Simulation summary

β-trisilicon tetranitride, Ge at the Si position adjacent to C at the N position, charge 0, spin 1/2, on the N site with 3 Si at a mean 1.73 Å, about Cs symmetry, nucleus: N with 3 Si at 1.73 Å, 2.88 Å from the atom with the most spin, mean of 2 alike | PBEsol on HSE06 geometries | isotropic ¹⁴N hfcc 1.95 MHz | b(¹⁴N) in A∥ = a + 2b 0.88 MHz | e²Qq/h (¹⁴N) -2.11 MHz | net spin within the atom's Voronoi cell 0.014 electrons
wurtzite gallium mononitride, interstitial Ni atom, charge +2, spin 1, about C3v symmetry, nucleus: N with 4 Ga at 2.01 to 2.06 Å and 1 Ni at 2.08 Å, 2.08 Å from the atom with the most spin, mean of 3 alike | PBEsol on HSE06 geometries | isotropic ¹⁴N hfcc 9.10 MHz | b(¹⁴N) in A∥ = a + 2b 2.40 MHz | e²Qq/h (¹⁴N) 1.07 MHz | net spin within the atom's Voronoi cell 0.085 electrons